DFT results

* spinel Y2CdSe4 [Fd-3m]: r2SCAN+rVV10 net magnetic moment μ 0.00 μ_B/atom
* Ti3Cu2O [P4132]: r²SCAN (remark: the magnetic order is undecided) net magnetic moment μ 0.00 μ_B/atom
* N4 O2 Zr9 [P$\bar{3}$c1, no. 165]: r²SCAN net magnetic moment μ 0.00 μ_B/atom
* FeIn$_{17}$Mo$_{3}$O$_{36}$ (iron indium molybdenum oxide) [P1, no. 1]: r²SCAN (remark: the magnetic order is undecided) net magnetic moment μ 0.09 μ_B/atom
* SrWO4 [P4/nbm]: r2SCAN+rVV10 net magnetic moment μ 0.00 μ_B/atom
* Gd2TiO5 [Pnma]: HSE06 (remark: the magnetic order is undecided) net magnetic moment μ 0.00 μ_B/atom
* Ti$_{5}$TaC$_{5}$ (titanium tantalum carbide) [Cm, no. 8]: r²SCAN net magnetic moment μ 0.00 μ_B/atom
* Bi7Ga16PS32 [I4]: r2SCANh net magnetic moment μ 0.00 μ_B/atom